Calculated properties

r2SCAN+rVV10 run on O dangling bond (single Si back-bond) near SiO₂ on Si(001), model no. 2, 3.4 Å into the amorphous SiO2 from interface 2, total charge 0, reaction: O-H + H′2 → O-H′ + HH′ (remark: one path at one site in one model; the same calculation in HSE06 missed its lab check) finished: initial state (IS) energy with the noninteracting neutral passivated defect and H₂ gas molecule as the reference = 0.25 eV, energy at the top of the reaction barrier, taking the isolated uncharged passivated site plus H₂ in vacuum as zero = 2.78 eV, final-state energy relative to the isolated neutral passivated site and gas-phase H₂ = 0.21 eV
r2SCAN+rVV10 run on Si dangling bond, Si_3 backbonds, near the SiO₂/Si₀.₇₅Ge₀.₂₅(001) interface with Si₀.₇₅Ge₀.₂₅ pseudomorphic to Si, 0.8 Å into the Si0.75Ge0.25 from interface 2, total charge 0, reaction: Si-H + H′2 → Si-H′ + HH′ (remark: one path at one site in one model; the same calculation in HSE06 missed its lab check) finished: initial state (IS) energy with the noninteracting neutral passivated defect and H₂ gas molecule as the reference = 0.16 eV, energy at the top of the reaction barrier, taking the isolated uncharged passivated site plus H₂ in vacuum as zero = 2.61 eV, final-state energy relative to the isolated neutral passivated site and gas-phase H₂ = 0.16 eV